Task: estimate the GGA-PBEsol result for Ag4TeSe3S2 (Cm) (remark: doubtful: the cell and its end members may not have kept one structure).
Answer: E_mix (ref. Ag4TeSe5 and Ag4TeS5, both I4/m) 1.992 meV atom⁻¹